triclinic C₇H₁₁NO₅ in P1̄, no. 2, -1% strain applied along the [010] axis
functional: RS-DDH
theoretical VBM–CBM gap: 5.51 eV

tetragonal CrSn₂O₆ in P4₂/mnm, no. 136, -1.6% strain applied along the [110] axis
functional: HSE06
theoretical VBM–CBM gap: 2.18 eV

beta-PbO, 4 GPa
functional: v2-sregTM
theoretical VBM–CBM gap: 1.95 eV
experiment: PbO (massicot, Pbcm) at ambient pressure: band gap = 2.8 eV

tetragonal Nb₃Ru₄Ti in I4/mmm, no. 139
functional: AM05
theoretical VBM–CBM gap: 0.00 eV